Calculated properties

[transition-state theory with Eckart tunneling on CCSD(T)//ωB97X-D3(BJ)] the gas-phase abstraction Ta(CH3)3Cl2 + OH → Ta(CH2)(CH3)2Cl2 + H2O (remark: not checked against measurements; overstated, as the saddle lies below the reactants; the pair may be trapped as a complex; its basis overbinds saddles with such heavy atoms, so the barrier is probably too low): log10 of the rate constant in cm³ molecule⁻¹ s⁻¹ (100 °C, high-pressure limit) = -9.3, log10 of the rate constant in cm³ molecule⁻¹ s⁻¹ (200 °C, high-pressure limit) = -9.5, log10 of the rate constant in cm³ molecule⁻¹ s⁻¹ (300 °C, high-pressure limit) = -9.9, log10 of the rate constant in cm³ molecule⁻¹ s⁻¹ (400 °C, high-pressure limit) = -10.2
[transition-state theory with Eckart tunneling on ωB97M-V//ωB97X-D3(BJ)] gas-phase silyl group transfer between RuCl4 and SiHCl3 producing Ru(SiCl3)Cl3 and HCl (remark: not checked against measurements; a ground state's spin is unsure): log10 of the rate constant in cm³ molecule⁻¹ s⁻¹ (100 °C, high-pressure limit) = -29.9, log10 of the rate constant in cm³ molecule⁻¹ s⁻¹ (200 °C, high-pressure limit) = -26.6, log10 of the rate constant in cm³ molecule⁻¹ s⁻¹ (300 °C, high-pressure limit) = -24.5, log10 of the rate constant in cm³ molecule⁻¹ s⁻¹ (400 °C, high-pressure limit) = -22.9
[transition-state theory with Eckart tunneling on ωB97M-V//ωB97X-D3(BJ)] the gas-phase protolysis WClF5 + HCl → WCl2F4 + HF (remark: this method missed its lab check on rates): log10 of the rate constant in cm³ molecule⁻¹ s⁻¹ (100 °C, high-pressure limit) = -28.1, log10 of the rate constant in cm³ molecule⁻¹ s⁻¹ (200 °C, high-pressure limit) = -25.0, log10 of the rate constant in cm³ molecule⁻¹ s⁻¹ (300 °C, high-pressure limit) = -22.9, log10 of the rate constant in cm³ molecule⁻¹ s⁻¹ (400 °C, high-pressure limit) = -21.4
[transition-state theory with Eckart tunneling on CCSD(T)//ωB97X-D3(BJ)] gas-phase silyl group transfer between SiF4 and SiHCl3 producing SiCl3SiF3 and HF (remark: not checked against measurements): log10 of the rate constant in cm³ molecule⁻¹ s⁻¹ (100 °C, high-pressure limit) = -60.2, log10 of the rate constant in cm³ molecule⁻¹ s⁻¹ (200 °C, high-pressure limit) = -50.5, log10 of the rate constant in cm³ molecule⁻¹ s⁻¹ (300 °C, high-pressure limit) = -44.1, log10 of the rate constant in cm³ molecule⁻¹ s⁻¹ (400 °C, high-pressure limit) = -39.6
[transition-state theory with Eckart tunneling on r2SCAN-D4//ωB97X-D3(BJ)] the gas-phase ligand exchange MoHCp(CO)3 + AlCl3 → MoHCl(CO)3 + AlCpCl2 (remark: not checked against measurements; in ωB97M-V at 300 °C it's limited by the products' separation, so only an upper bound): log10 of the rate constant in cm³ molecule⁻¹ s⁻¹ (100 °C, high-pressure limit) = -31.5, log10 of the rate constant in cm³ molecule⁻¹ s⁻¹ (200 °C, high-pressure limit) = -26.4, log10 of the rate constant in cm³ molecule⁻¹ s⁻¹ (300 °C, high-pressure limit) = -23.1, log10 of the rate constant in cm³ molecule⁻¹ s⁻¹ (400 °C, high-pressure limit) = -20.9
[transition-state theory with Eckart tunneling on PBE0-D3(BJ)//ωB97X-D3(BJ)] protonolysis reaction HfF4(g) + PH3(g) → Hf(PH2)F3(g) + HF(g) (remark: the same calculation in ωB97M-V missed its lab check on rates): log10 of the rate constant in cm³ molecule⁻¹ s⁻¹ (100 °C, high-pressure limit) = -31.0, log10 of the rate constant in cm³ molecule⁻¹ s⁻¹ (200 °C, high-pressure limit) = -27.1, log10 of the rate constant in cm³ molecule⁻¹ s⁻¹ (300 °C, high-pressure limit) = -24.6, log10 of the rate constant in cm³ molecule⁻¹ s⁻¹ (400 °C, high-pressure limit) = -22.7
[transition-state theory with Eckart tunneling on PW6B95-D3(BJ)//ωB97X-D3(BJ)] H + Ta(CH3O)5 → H2 + Ta(CH3O)4(HCHO) (abstraction, gas phase) (remark: not checked against measurements): log10 of the rate constant in cm³ molecule⁻¹ s⁻¹ (100 °C, high-pressure limit) = -12.8, log10 of the rate constant in cm³ molecule⁻¹ s⁻¹ (200 °C, high-pressure limit) = -12.4, log10 of the rate constant in cm³ molecule⁻¹ s⁻¹ (300 °C, high-pressure limit) = -12.1, log10 of the rate constant in cm³ molecule⁻¹ s⁻¹ (400 °C, high-pressure limit) = -11.9
[transition-state theory with Eckart tunneling on CCSD(T)//ωB97X-D3(BJ)] the gas-phase oxidative addition Ir(CH2CHCH2)(CO)2 + SiH4 → IrH(CH2CHCH2)(SiH3)(CO)2 (remark: the same calculation in ωB97M-V missed its lab check on rates; overstated, as the saddle lies below the reactants; may be far slower at low pressure; its basis overbinds saddles with such heavy atoms, so the barrier is probably too low): log10 of the rate constant in cm³ molecule⁻¹ s⁻¹ (100 °C, high-pressure limit) = -13.3, log10 of the rate constant in cm³ molecule⁻¹ s⁻¹ (200 °C, high-pressure limit) = -13.1, log10 of the rate constant in cm³ molecule⁻¹ s⁻¹ (300 °C, high-pressure limit) = -13.0, log10 of the rate constant in cm³ molecule⁻¹ s⁻¹ (400 °C, high-pressure limit) = -12.9
[transition-state theory with Eckart tunneling on ωB97M-V//ωB97X-D3(BJ)] gas-phase abstraction Ru(EtCp)(dmpd) + F → Ru(CH3C(CH2)CHC(CH2)CH2)(EtCp) + HF, dmpd: 2,4-dimethylpentadienyl (remark: not checked against measurements; in ωB97M-V at 300 °C it's limited by collisions, so only an upper bound; overstated, as the saddle lies below the reactants): log10 of the rate constant in cm³ molecule⁻¹ s⁻¹ (100 °C, high-pressure limit) = -9.3, log10 of the rate constant in cm³ molecule⁻¹ s⁻¹ (200 °C, high-pressure limit) = -9.2, log10 of the rate constant in cm³ molecule⁻¹ s⁻¹ (300 °C, high-pressure limit) = -9.2, log10 of the rate constant in cm³ molecule⁻¹ s⁻¹ (400 °C, high-pressure limit) = -9.2
[transition-state theory with Eckart tunneling on PW6B95-D3(BJ)//ωB97X-D3(BJ)] the gas-phase silylation BBr3 + SiHCl3 → BBr2SiCl3 + HBr (remark: not checked against measurements): log10 of the rate constant in cm³ molecule⁻¹ s⁻¹ (100 °C, high-pressure limit) = -35.9, log10 of the rate constant in cm³ molecule⁻¹ s⁻¹ (200 °C, high-pressure limit) = -31.5, log10 of the rate constant in cm³ molecule⁻¹ s⁻¹ (300 °C, high-pressure limit) = -28.6, log10 of the rate constant in cm³ molecule⁻¹ s⁻¹ (400 °C, high-pressure limit) = -26.5
[transition-state theory with Eckart tunneling on CCSD(T)//ωB97X-D3(BJ)] the gas-phase silylation SiH2I2 + SiH2Cl2 → SiHCl2SiHI2 + H2 (remark: not checked against measurements; its basis overbinds saddles with such heavy atoms, so the barrier is probably too low): log10 of the rate constant in cm³ molecule⁻¹ s⁻¹ (100 °C, high-pressure limit) = -52.2, log10 of the rate constant in cm³ molecule⁻¹ s⁻¹ (200 °C, high-pressure limit) = -44.3, log10 of the rate constant in cm³ molecule⁻¹ s⁻¹ (300 °C, high-pressure limit) = -39.2, log10 of the rate constant in cm³ molecule⁻¹ s⁻¹ (400 °C, high-pressure limit) = -35.5
[transition-state theory with Eckart tunneling on ωB97M-V//ωB97X-D3(BJ)] the gas-phase oxidative addition IrCl3 + CH3OH → IrH(CH3O)Cl3 (remark: this method missed its lab check on rates; may be far slower at low pressure; the pair may be trapped as a complex; strong spin-orbit coupling is left out): log10 of the rate constant in cm³ molecule⁻¹ s⁻¹ (100 °C, high-pressure limit) = -22.6, log10 of the rate constant in cm³ molecule⁻¹ s⁻¹ (200 °C, high-pressure limit) = -21.0, log10 of the rate constant in cm³ molecule⁻¹ s⁻¹ (300 °C, high-pressure limit) = -19.8, log10 of the rate constant in cm³ molecule⁻¹ s⁻¹ (400 °C, high-pressure limit) = -18.9
[transition-state theory with Eckart tunneling on ωB97M-V//ωB97X-D3(BJ)] protonolysis reaction TiI4(g) + CH3CH2OH(g) → Ti(CH3CH2O)I3(g) + HI(g) (remark: this method missed its lab check on rates): log10 of the rate constant in cm³ molecule⁻¹ s⁻¹ (100 °C, high-pressure limit) = -16.4, log10 of the rate constant in cm³ molecule⁻¹ s⁻¹ (200 °C, high-pressure limit) = -16.0, log10 of the rate constant in cm³ molecule⁻¹ s⁻¹ (300 °C, high-pressure limit) = -15.7, log10 of the rate constant in cm³ molecule⁻¹ s⁻¹ (400 °C, high-pressure limit) = -15.4
[transition-state theory with Eckart tunneling on CCSD(T)//ωB97X-D3(BJ)] the gas-phase protolysis MoO2Cl2 + CH3SH → MoO2(CH3S)Cl + HCl (remark: the same calculation in ωB97M-V missed its lab check on rates; its basis overbinds saddles with such heavy atoms, so the barrier is probably too low): log10 of the rate constant in cm³ molecule⁻¹ s⁻¹ (100 °C, high-pressure limit) = -22.3, log10 of the rate constant in cm³ molecule⁻¹ s⁻¹ (200 °C, high-pressure limit) = -20.7, log10 of the rate constant in cm³ molecule⁻¹ s⁻¹ (300 °C, high-pressure limit) = -19.6, log10 of the rate constant in cm³ molecule⁻¹ s⁻¹ (400 °C, high-pressure limit) = -18.7
[transition-state theory with Eckart tunneling on PW6B95-D3(BJ)//ωB97X-D3(BJ)] gas-phase reaction between SiH3N(CH3)2 and GeH2 yielding the insertion product CH3N(CH3)SiH2GeH3 (remark: the same calculation in ωB97M-V missed its lab check on rates; part of the path wasn't followed, so the barrier may be higher; overstated, as the saddle lies below the reactants; may be far slower at low pressure): log10 of the rate constant in cm³ molecule⁻¹ s⁻¹ (100 °C, high-pressure limit) = -9.4, log10 of the rate constant in cm³ molecule⁻¹ s⁻¹ (200 °C, high-pressure limit) = -9.4, log10 of the rate constant in cm³ molecule⁻¹ s⁻¹ (300 °C, high-pressure limit) = -9.5, log10 of the rate constant in cm³ molecule⁻¹ s⁻¹ (400 °C, high-pressure limit) = -9.8
[transition-state theory with Eckart tunneling on r2SCAN-D4//ωB97X-D3(BJ)] gas-phase oxidative addition Ir(hfac)(CO)2 + CH3OH → IrH(CH3O)(hfac)(CO)2, hfac = 1,1,1,5,5,5-hexafluoropentane-2,4-dionate, hfac: hexafluoroacetylacetonate (remark: the same calculation in ωB97M-V missed its lab check on rates; may be far slower at low pressure): log10 of the rate constant in cm³ molecule⁻¹ s⁻¹ (100 °C, high-pressure limit) = -32.0, log10 of the rate constant in cm³ molecule⁻¹ s⁻¹ (200 °C, high-pressure limit) = -28.4, log10 of the rate constant in cm³ molecule⁻¹ s⁻¹ (300 °C, high-pressure limit) = -25.9, log10 of the rate constant in cm³ molecule⁻¹ s⁻¹ (400 °C, high-pressure limit) = -24.2
[transition-state theory with Eckart tunneling on r2SCAN-D4//ωB97X-D3(BJ)] bimolecular oxidative-addition reaction between Rh(CH2CHCH2)(CO)2(g) and CH4(g) producing RhH(CH2CHCH2)(CH3)(CO)2(g) (remark: the same calculation in ωB97M-V missed its lab check on rates; may be far slower at low pressure): log10 of the rate constant in cm³ molecule⁻¹ s⁻¹ (100 °C, high-pressure limit) = -33.9, log10 of the rate constant in cm³ molecule⁻¹ s⁻¹ (200 °C, high-pressure limit) = -29.5, log10 of the rate constant in cm³ molecule⁻¹ s⁻¹ (300 °C, high-pressure limit) = -26.5, log10 of the rate constant in cm³ molecule⁻¹ s⁻¹ (400 °C, high-pressure limit) = -24.4